Simulation summary

- trigonal Ca3O2Te (P-3m1): HSE06 calculated band gap 0.6 eV
- tetragonal Li2Nb2O7Sr (I4/mmm): r2SCAN mean electron mass 0.46 electron masses
- cubic Cu3Sb4Zr3 (I-43d), compare: mixture: PBEsol volume in PBEsol 19.26 Å³ per atom, formation energy in PBEsol -0.322 eV per atom, largest moment on an atom in PBEsol 0.00 μB
- CrVO4-type GaPO4 (Cmcm): a calculation of effective masses (r2SCAN on HSE06's structure, without spin-orbit coupling) hole mass in the lightest direction 0.99 mₑ, hole mass in the heaviest direction 2.79 mₑ, holes' distance to the next band at their edge 0.58 eV, electrons' least distance to the next band, among the states near their edge 3.70 eV, holes' least distance to the next band, among the states near their edge 0.49 eV
- tetragonal AgS2Tb (P-42_1m): r2SCAN (remark: 4f moments left out) net moment 0.0 μB per atom
- hexagonal Be3O4Sr (P-62c): r2SCAN+rVV10 lowest optical vibration at Γ 97 cm⁻¹, highest vibration at Γ, with the longitudinal shift 1116 cm⁻¹
- orthorhombic CaIn4Ni (Cmcm): r2SCAN net moment 0.0 μB per atom
- orthorhombic GaInS3 (Ama2): r2SCAN+rVV10 density 3.99 g/cm³, energy above competing phases 11 meV/atom, cohesive energy 3.77 eV/atom
- orthorhombic aluminum antimonate (Cmmm): r2SCAN mean electron mass 0.33 electron masses
- Cs2BiH (Pnma): r2SCAN density 4.48 g/cm³, energy above competing phases -16 meV/atom
- trigonal CuHLiPd2 (P3m1): r2SCAN density 8.18 g/cm³, energy above competing phases 91 meV/atom, cohesive energy 3.41 eV/atom, states at Fermi level 0.26 per eV per atom
- monoclinic iridium ditelluride (C2/m): r2SCAN energy of formation -0.3 eV per atom